Computed values

an isolated pair of neutral Fe and Mo atoms, lowest electronic state found, relative to the separate atoms | scalar-relativistic PBE0 (remark: not checked against measurements) | interaction energy at a separation of 0.25 Å: 11069.7 eV | interaction energy at a separation of 0.3 Å: 7190.9 eV | interaction energy at a separation of 0.35 Å: 4799.5 eV | interaction energy at a separation of 0.4 Å: 3344.9 eV | interaction energy at a separation of 0.45 Å: 2390.6 eV | interaction energy at a separation of 0.5 Å: 1746.2 eV
amorphous InGaO_x (In/Ga = 1/5), O atom (of a hydroxyl; neighbours Ga at 1.88 Å (which has 4 O), In at 2.14 Å (6 O); H at 0.973 Å; 0.97 Å from the defect) at interstitial H (charge +1; as a hydroxyl; nearest metals Ga at 2.4 Å, Ga at 2.6 Å, In at 2.7 Å, Ga at 2.9 Å and Ga at 3.6 Å) | LAK on r²SCAN geometries (remark: such values missed their lab check; a learned potential made the glass; the sign means little, as η is near 1) | ¹⁷O quadrupolar coupling constant C_Q: -6.14 MHz | quadrupolar asymmetry parameter η$_{Q}$: 0.87
O-deficient site (V_O) with added Cl close to the a-Al$_{2}$O$_{3}$/a-In$_{3}$GaZn$_{2}$O$_{8}$ interface, at a depth of 0.4 Å in amorphous Al$_{2}$O$_{3}$ from interface 1 | HISS (remark: one site in one model; shallow levels aren't counted) | stable charge state q for any E$_{F}$ in the a-In$_{3}$GaZn$_{2}$O$_{8}$ gap: 1 e
amorphous InGaZnO$_{4}$, Zn atom (bonded to 4 O; to 5 O without the defect; 2.31 Å from the defect) at an O vacancy (charge 0; the missing O was bonded to 1 In, 1 Ga and 2 Zn; nearest metals Ga at 1.7 Å, Zn at 1.8 Å, Zn at 2.3 Å, In at 2.4 Å and Zn at 3.2 Å) | r2SCAN (remark: such values missed their lab check; a learned potential made the glass) | QCC C_Q for Zn-67: -34.0 MHz | quadrupolar asymmetry parameter η$_{Q}$: 0.71
the gas-phase dissociative electron attachment e⁻ + MoOClI → MoClI + O⁻ | B2GP-PLYP-D3(BJ)//ωB97X-D3(BJ) (remark: not checked against measurements) | thermochemical onset at 0 K: 5.50 eV
aqueous cleavage of the In-N bond of In(OH)2(H2O)-NHIn(OH)2(H2O) (a cluster model of InN) by H2O2 (keeping its O-O bond), with 3 extra explicit water molecules and 1 M etchant, route where the new group first attaches to the metal | ωB97M-V/SMD//B3LYP-D4 (remark: this method missed its lab check; includes the metal's uptake of water; the metal may hold too few waters; forms with a further bridge, which can be much lower, were left out) | E$_{el}$(reactant complex) − E$_{el}$(separated reactants): -109.8 kJ/mol | electronic energy of the first saddle point (In–O bond making with H transfer) relative to the separated-reactant asymptote: -68.9 kJ/mol | E$_{el}$(intermediate) − E$_{el}$(separated reactants) with the bond intact and a new non-H2O ligand on the metal: -100.8 kJ/mol | electronic energy of the second transition state (In–N bond breaking) with respect to the isolated reactants: -41.1 kJ/mol | relative electronic energy of the product complex (separated reactants set to zero): -91.5 kJ/mol
SiO2 on Si(110), O atom (bonded to 2 Si at 1.61 Å with an angle of 152°; 2.2 Å from the defect's centre; 2.2 Å into the amorphous SiO2 from the interface) at an O vacancy (charge 0; 0.2 Å into the amorphous SiO2 from the interface) in a stack | PBEsol ΔSCF on HSE06 geometries (remark: atoms' shifts narrowly missed their lab check; one small model of the interface) | XPS binding-energy shift of O 1s from the same atom's defect-free value: -0.12 eV | O 1s chemical shift due to initial-state effects, relative to the same atom in the defect-free system: 0.24 eV | ΔE$_{B}$^final(O 1s), screening term only, vs. the same atom without the defect: -0.36 eV
reaction [VOF$_{2}$(OH)(H$_{2}$O)$_{2}$] ⇌ [VO$_{2}$F$_{2}$]⁻ + 2 H$_{2}$O + H⁺ in aqueous solution | ωB97M-V/SMD//B3LYP-D4 with 12 explicit outer waters (remark: this method missed its lab check; the method's mean absolute error on like measurements is 1.6 log units; a species may have a lower form) | acid ionization constant (pK_a) at 25 °C: 0.7 | standard free energy of reaction (ΔG°_r, 25 °C): 4.2 kJ/mol
amorphous oxide with a metal composition of In:Ga:Zn = 3:1:1, In atom (neighbours O at 2.11, 2.15, 2.18 and 2.19 Å; nearest metal Zn at 2.96 Å; 2.11 Å from the defect) at an O vacancy holding one H (charge 0; as H on metal; the missing O was bonded to 3 In; nearest metals In at 1.9 Å, In at 2.1 Å, In at 2.5 Å, Zn at 2.6 Å and In at 3.6 Å) | HSE06 on r²SCAN geometries (remark: not checked against measurements; a learned potential made the glass; this method's Ga and In couplings were 30 to 70% too small in two measured radicals; the isotropic part lacks core polarization; this form is never the stable one in HSE06) | isotropic hyperfine interaction with the indium-115 nucleus: 1781 MHz | ¹¹⁵In A-tensor principal value (smallest by absolute value): 1705 MHz | intermediate-magnitude principal value of the ¹¹⁵In hyperfine tensor: 1709 MHz | principal hyperfine parameter A$_{ii}$ of ¹¹⁵In (largest in magnitude): 1929 MHz
beta-Si3N4 (P63/m), Sn on Si's site, charge -1, spin 1/2, about Cs symmetry, nucleus: Si with 4 N at 1.67 to 1.76 Å, 3.02 Å from the atom with the most spin, mean of 2 alike | HSE06 (remark: this charge is never the stable one; the isotropic part lacks core polarization) | smallest-magnitude principal value of the ²⁹Si hyperfine tensor: 2.20 MHz | ²⁹Si hyperfine parameter A$_{2}$ (principal values ordered by magnitude): 5.29 MHz | ²⁹Si principal hyperfine coupling constant of largest magnitude: 6.00 MHz
unsupported 2-cation-layer HfO$_{2}$ (001) slab cleaved from the monoclinic P21/c phase, 2 × (O → 2 F) per face per cell, cell area 26 Å² | one-shot HSE06 on r²SCAN+rVV10 orbitals and geometries (remark: not checked against measurements; the k-mesh can miss a band edge) | mean ionization potential (IP) of the top and bottom surfaces: 10.50 eV | electron affinity averaged over both surfaces: 3.43 eV | calculated band gap E$_{g}$ (counting any surface states): 7.07 eV
Si(CH$_{3}$)$_{3}$(OC(CH$_{3}$)(CHC(CH$_{3}$)(O)))* → Si(CH$_{3}$)$_{2}$(OC(CH$_{3}$)(CHC(CH$_{3}$)(O)))* + CH$_{3}$* on the Ru(0001) surface | RPBE//rev-vdW-DF2 (remark: the reactant is unbound in this method, so this means little) | intrinsic activation energy of the surface step, from the adsorbed reactant: 1.22 eV
aqueous reaction with reactants Si(OH)$_{2}$(CH$_{3}$)(OSiH$_{3}$) and H$_{2}$O$_{2}$ and products Si(OH)$_{2}$(CH$_{3}$)(OOH) and SiH$_{3}$(OH), in pure water, 1 M undissociated molecules, continuum solvation only | ωB97M-V/C-PCM//B3LYP-D4 (remark: checked against only a few measurements) | reaction Gibbs energy Δ$_{r}$G at 25 °C: 26.1 kJ/mol
W (110), bare, reaction Hf(OiPr)4 → C12H27HfO4* + H* (by C-H scission; Hf(OiPr)4 = tetraisopropoxohafnium) at a full inhibitor layer of bis(dimethylamino)dimethylsilane (bound by SiMe2(NMe2)2 → SiC4H12N* + C2H6N*; 1.3 per nm²), 1.48 nm² surface unit cell | optB88-vdW//r²SCAN+rVV10 (remark: not checked against measurements; the inhibitors move aside, over an unknown barrier) | E(adsorbed products) − E(separated reactants): -0.61 eV
single gas-phase pair of neutral Na and Ca atoms, most stable electronic state found | scalar-relativistic r²SCAN | energy gap between the two lowest electronic configurations found at 1 Å: 0.67 eV | energy gap between the two lowest electronic configurations found at 1.1 Å: 0.50 eV | energy gap between the two lowest electronic configurations found at 1.4 Å: 0.05 eV | energy gap between the two lowest electronic configurations found at 1.5 Å: 0.23 eV | energy gap between the two lowest electronic configurations found at 1.6 Å: 0.36 eV | energy gap between the two lowest electronic configurations found at 1.8 Å: 0.50 eV
first transition state in the aqueous oxidation of the Si-Si bond of Si(GeH3)(SiH3)(OH)-SiH3 (a cluster model of SiGe) by peracetic acid, 3 further explicit waters, etchant at 1 mol/L, multistep oxidation; at this point: Si-O forms and 2 H transfers | B3LYP-D4/C-PCM | silicon–silicon separation along the bond to the leaving group: 2.354 Å | imaginary frequency (absolute value): 78 cm^-1 | incipient Si–O bond length: 2.188 Å | angle θ between the incipient bond and the bond to the leaving group (LG): 82 deg